Computed values

With r²SCAN-D4/SMD//B3LYP-D4, we obtain for the aqueous cleavage of the Si-H bond of Si(SiH3)3-H (a cluster model of silicon) by HF2⁻ with NH4⁺ (3 additional explicit water molecules, 1 M preassociated etchant, associative pathway) (remark: this method missed its lab check) a Gibbs free energy of the reactant complex relative to the separated reactants at 25 °C of 27.7 kJ mol⁻¹, an activation free energy from the separated reactants to the first transition state (Si–F bond formation) at 25 °C of 82.9 kJ mol⁻¹, a Gibbs free energy change for forming the intermediate adduct from the separated reactants at 25 °C of 73.5 kJ mol⁻¹, a ΔG(separated reactants → TS2) for Si–H bond cleavage with transfer of H at 25 °C of 80.5 kJ mol⁻¹ and a Gibbs energy ΔG of the post-reactive complex relative to the reactants at infinite separation (25 °C) of -24.5 kJ mol⁻¹.
Calculations on a Pt substitutional on Zr (Pt_Zr) in monoclinic ZrO₂ with G0W0 from r²SCAN + r²SCAN relaxation energies (remark: spin-orbit coupling matters here, and is left out; less sure for a partly filled d or f shell; the host's gap may be too narrow; a doubtful quasiparticle; not converged with the cell's size; not checked against measurements) yield a (0/−2) CTL above the VBM of 2.93 eV.
With one-shot HSE06 on r²SCAN+rVV10 orbitals and geometries, we obtain for a vacuum-separated Hf₀.₅Zr₀.₅O₂ (111) slab containing 5 cation planes and constructed from the non-centrosymmetric orthorhombic structure (space group Pca2_1) (P ∥ c, alternating Hf/Zr planes, 3 H₂O(ads)/45 Å² on each face) (remark: the same calculation in r2SCAN+rVV10 missed its lab check; includes the effect of the field from its faces' net charge) a ΔE_ads per H₂O vs. the bare slab (exothermic if negative) of -1.123 eV.
Calculations on the etch step (*Si)2(*SiF)SiF + HF(g) → (*Si)2SiF2 + *SiHF (HF breaking the Si-Si dimer bond; doped with P; P in place of a subsurface Si, two bonds from the site) on Si(100)-(2×1), with one F on each dimer atom (1.18 nm² cell) with transition-state theory on RPBE//r²SCAN+rVV10 (remark: r2SCAN+rVV10 missed its lab check on barriers; a state is metallic, and so sensitive to the k-mesh; for very heavy doping, and the dopant's effect is uncertain by about 0.1 eV) yield a common logarithm of the rate in s⁻¹ per empty site for crossing the barrier from the gas at 1 Torr and 25 °C of -21.3, a common logarithm of the rate in s⁻¹ per empty site for crossing the barrier from the gas at 1 Torr and 250 °C of -10.7 and a common logarithm of the rate in s⁻¹ per empty site for crossing the barrier from the gas at 1 Torr and 600 °C of -5.0.